Calculated properties

Bi₂Se₃ [P2₁/m] by r2SCAN+rVV10 → stiffness coefficient c44 17.3 GPa, stiffness coefficient c55 12.8 GPa, stiffness coefficient c66 11.9 GPa, stiffness coefficient c15 0.5 GPa, stiffness coefficient c25 1.7 GPa, stiffness coefficient c35 5.8 GPa
Ag2MgGeO4 [I-4] by r2SCAN → stiffness coefficient c11 124 GPa, stiffness coefficient c12 112 GPa, stiffness coefficient c13 91.8 GPa, stiffness coefficient c33 107 GPa, stiffness coefficient c44 9.3 GPa, stiffness coefficient c66 33.3 GPa
YMn₅Al₇ [Cm] by r2SCAN → stiffness coefficient c44 67.0 GPa, stiffness coefficient c55 76.0 GPa, stiffness coefficient c66 59.3 GPa, stiffness coefficient c15 21.4 GPa, stiffness coefficient c25 -10.5 GPa, stiffness coefficient c35 7.0 GPa
NaFeAlH₆ [P312] by r2SCAN → stiffness coefficient c11 151 GPa, stiffness coefficient c12 46.9 GPa, stiffness coefficient c13 18.5 GPa, stiffness coefficient c33 57.0 GPa, stiffness coefficient c44 13.7 GPa, stiffness coefficient c15 6.0 GPa